DFT results

- monoclinic HfO2 (P21/c), C on O's site next to a vacancy of O, charge -1, spin 1/2, on the O site with 4 Hf at a mean 2.20 Å and the O site with 3 Hf at a mean 2.08 Å, about C1 symmetry, nucleus: Hf with 5 O at 2.09 to 2.20 Å and 1 C at 2.11 Å, 4.1 Å from the atom with the most spin: r2SCAN on HSE06 geometries (remark: hardly checked against measurements for such a metal; the orbital term is left out, and may be large; the isotropic part lacks core polarization) isotropic component of the ¹⁷⁷Hf hyperfine tensor 22.9 MHz, ¹⁷⁷Hf anisotropic hyperfine parameter b (A∥ = a + 2b) 3.90 MHz